DFT results

Formula & System & Functional & Calculated smallest valence-to-conduction band gap at the same k-point [eV] & experiment \\
\hline
4H-SiC & ε = +2% along [112̄0], all other strain components zero & HSE03 & 4.147 & unstrained SiC (3C, F-43m): smallest direct gap = 6.0 eV (298 K) \\